Compound; Symmetry; Case; Functional; Density of states within about 0.4 eV of the Fermi level [states/eV per atom]
D019 InTi3; -; Sn_Ti center, 1 in 18; DFT (PBEsol); 1.214
Ti2Nb5Mo intermetallic; I4/mmm; Ta_Nb center (8-fold site), 20% Ta; TM; 1.479